| Compound | Space group | Case | Theory | Result |
|---|---|---|---|---|
| orthorhombic Al2BiTi4 | Fmmm, no. 69 | - | r²SCAN | formation energy -0.21 eV per atom |
| hexagonal B2N2PbZr4 | P-6m2, no. 187 | - | PBEsol | magnetic moment 0.00 μB per atom |
| Li7BiS2 | C2/m | neutral S vacancy, S-rich | r2SCAN+rVV10 | formation energy 4.91 eV |
| orthorhombic Co3Ge3MnTiW | Pmn2_1, no. 31 | (010) surface | RPBE | adsorption energy of whole NH3 in RPBE -0.57 eV |
| monoclinic Al4Ge3O12 | C2/m, no. 12 | - | HSE06 | magnetic moment 0.00 μB per atom |
| orthorhombic Al4AsSb3 | Pmn2_1, no. 31 | - | r2SCAN+rVV10 | bulk modulus 62 GPa |
| Rb3La2AuS4 | P21/c | - | r2SCANh | calculated least direct gap 1.82 eV; calculated band gap with spin-orbit coupling 1.78 eV; density 4.40 g/cm³; energy above competing phases 27 meV/atom |
| orthorhombic Cs2Sb2Si | Ibam, no. 72 | - | the study of doping limits (r2SCAN+rVV10, against HSE06's band edges) | p-type doping limit above the valence-band top -0.77 eV; n-type doping limit below the conduction-band bottom -0.38 eV |
| monoclinic Al4HgMg9Se16 | C2, no. 5 | - | G0W0 from r2SCAN, before the exciton | calculated band gap by G0W0, before the exciton 3.45 eV |
| rhombohedral Sb2Sn3Te3 | R3m, no. 160 | - | r2SCAN+rVV10 | volume 32.1 Å³ per atom |
| orthorhombic Al8Ga8GeSb8Si3Te4 | P222, no. 16 | (110) surface | r2SCAN+rVV10 | surface energy 0.82 J/m² |
| BaIn2Te4 | Cccm | elements: metals | r2SCAN+rVV10 | energy of the cheapest swap of two unlike atoms 3.28 eV |
| tetragonal AsReTaW2 | P4/nmm, no. 129 | - | r²SCAN | formation energy -0.13 eV per atom |
| orthorhombic CaO5Te2 | Pbcn, no. 60 | - | HSE06 | calculated band gap 3.90 eV |
| monoclinic GeO8Pt3 | C2/m, no. 12 | - | r²SCAN | formation energy -0.91 eV per atom |
| cubic Al2Cd3F12 | Ia-3d, no. 230 | - | r2SCAN+rVV10 | density 5.05 g/cm³; energy above competing phases 64 meV/atom; cohesive energy 4.42 eV/atom |